Simulation summary

The reaction O-Zr(NMe2)3* + H2O → O-Zr(NMe2)2(OH)* + HNMe2 (co-reactant's ligand exchange; following O-H* + Zr(NMe2)4 → O-Zr(NMe2)3* + HNMe2; the grafted Zr is bonded to one O and one OH of the surface) on alpha-cristobalite SiO2 (101) surface, single silanol coverage 4.9 /nm² (in-plane supercell area 1.63 nm²) was studied in r2SCAN+rVV10 (remark: this method missed its lab check on barriers; a barrierless path may exist; a lower path may exist; other bonds change too; the starting surface has a lower form), where its E_act, measured from the start of the reaction coordinate equals 0.09 eV, its apparent barrier referenced to separated reactants equals -0.95 eV and its energy barrier of the reverse surface reaction, from adsorbed products equals 0.48 eV.
The reaction SiH3Cl(g) → SiH2Cl* + H* (dissociative adsorption) at the two atoms of one dimer (bare Si and bare Si) on otherwise Cl-passivated Si(001)-(2 × 1) surface (A_cell = 2.36 nm²) was studied in HSE06-D3(BJ)//r2SCAN+rVV10 (remark: r2SCAN+rVV10 missed its lab check on barriers), where its intrinsic activation energy (adsorbed state to transition state) equals 0.19 eV, its E(TS) − E(separated reactants) equals -0.61 eV and its reverse barrier equals 1.97 eV.
The reaction [C2H3O2]* + Hf(OtBu)4 → OtBu* + [C2H3O2]Hf(OtBu)3 (Hf(OtBu)4 = tetrakis(tert-butoxo)hafnium) at a full inhibitor layer of acetic acid (bound by AcOH + NH2* → C2H3O2* + NH3; 4.3 per nm²), less one molecule per cell, on a-Si3N4 slab terminated by NH2 (4.3 nm⁻²) and NH (4.3 nm⁻²) (in-plane cell area 1.16 nm²) was studied in optB88-vdW//r2SCAN+rVV10 (remark: not checked against measurements; an unconfirmed saddle; crowded by its periodic images; its edge-sharing tetrahedra may be unusually reactive; one patch of a glass that a learned potential made; the slab has a lower form), where its barrier height measured from the adsorbed state equals 3.16 eV.
Within HSE06-D3(BJ)//r2SCAN+rVV10, the etch step (*Ge)(*Si)SiF2 + HF(g) → (*Ge)SiF3 + *SiH (HF breaking the Si-Si back bond; once the site has reacted with 1 F2) on F-covered Si0.5Ge0.5(100) surface (2×1, 1 F on each dimer atom) (at the Si that starts bonded to F at 1.59, F at 1.59, Si at 2.34 and Ge at 2.38 Å, whose 2.34 Å bond breaks, 1.22 nm² cell) (remark: r2SCAN+rVV10 missed its lab check on barriers; one random arrangement of the alloy) is found to have a barrier height ΔE‡ above the adsorbed pre-reaction complex of 1.59 eV, a ΔE‡ measured from the separated reactants of 1.20 eV and a reverse barrier of 2.25 eV.
The reaction [C6H6N]* + MoCl5 → Cl* + [C6H6N]MoCl4 at a full inhibitor layer of aniline (bound by aniline + OH* → C6H6N* + H2O; 4.5 per nm²) on amorphous Al2O3 film surface with an areal OH density of 7.2/nm² (in-plane cell area 1.11 nm²) was studied in HSE06-D3(BJ)//r2SCAN+rVV10 (remark: not checked against measurements; a higher saddle may lie on the way; from a constrained structure, not a true saddle; its electronic state is in doubt; one patch of a glass that a learned potential made; the constraint may raise the top; the slab has a lower form), where its barrier height measured from the adsorbed state equals 2.29 eV.
The reaction MeOH → OMe* + H* (dissociative adsorption) on (0001)-oriented Ru surface carrying 25% of a monolayer of O in hcp hollows with 2×2 ordering (in-plane supercell area 1.01 nm²) was studied in RPBE//r2SCAN+rVV10 (remark: r2SCAN+rVV10 missed its lab check on barriers), where its ΔE‡ (from the adsorbed state) equals 0.74 eV, its apparent barrier referenced to separated reactants equals 0.50 eV and its reverse barrier equals 0.01 eV.